Computed values

Task: estimate the r²SCAN result for Ru2FrP2 (P4/nmm, tetragonal).
Answer: incompressibility 47 GPa

Q: What does HSE give for silicon pyrophosphate (P63/m, hexagonal)?
A: The calculated Eg (direct) is 8.22 eV.

Task: estimate the r²SCAN+rVV10 result for ScBi16GdAs6Te18 (P1, triclinic).
Answer: V/N 33 Å3/atom

Q: What does r²SCAN+rVV10 give for UCuO3Cl (Imma, orthorhombic)?
A: The modulus of rigidity (G) is 26 GPa and the elastic modulus is 68 GPa.

Task: estimate the HSE result for (NH4)2Cd(NH3)2(C2O4)Cl2 (P-1).
Answer: calculated electronic band gap 5.0 eV

Task: estimate the r²SCAN result for the (20-1) surface of Gd7TaV7O29(BO3) (Cm) (remark: may be polar).
Answer: E_surf 0.7 J/m^2

Q: What does DD-RSH-CAM with spin-orbit coupling give for Al2SbAs (P-4m2, tetragonal)?
A: The calculated electronic band gap is 1.2 eV.

Q: What does r²SCAN+rVV10 give for a (1 0 2)-oriented AlBe2CuTe4 surface (I-42m, tetragonal)?
A: The E_surf is 0.6 J/m^2.